Ga vacancy (V_Ga) near the heterojunction of pseudomorphic Al0.25Ga0.75N with GaN(0001), 3.6 Å deep in GaN from interface 1, the Ga-polar (0001) face of GaN in contact with Al0.25Ga0.75N, 4-fold N coordinated by HSE06 (remark: one site in one model; this method missed its lab check) -> A_iso(14N) of the atom with the highest spin population, q = -2 38.3 MHz